According to DFT (LDA), Co2 Ge1 Li1 (Fm-3m) has a DOS within ~0.2 eV of EF of 0.551 states/eV per atom, a mean carrier speed at the Fermi energy of 3.942 10⁵ m/s, a Hill shear modulus of 112.7 GPa, a Young's modulus E in the Hill approximation of 283.0 GPa, a C11 of 301.9 GPa and a C12 of 138.3 GPa. According to DFT-r2SCAN, F1 N1 Si1 Sn1 Sr6 (F-43m) has a lowest zone-center optical phonon frequency (negative if imaginary) of -37.78 cm^-1. According to DFT-r2SCAN, Hf1 S6 Sn2 (P-31m) (remark: doubtful: it includes the strain energy of another functional's geometry) has a heat of formation of -0.89 eV per atom. At the DFT-PBEsol level, Nb1 Si2 Ta2 (P4/mbm) shows a cell volume per atom of 15.5 Å³/atom.